First-principles data

PBE run on K2NiF4-type La₂CoO₄, -1% uniaxial deformation along [100] (remark: doubtful) finished: magnetic moment = 0.3 μB/atom
PBE run on TiSi₂O₆ (C222, orthorhombic), biaxially strained by +1% in the (001) plane finished: volume = 16 Å³/atom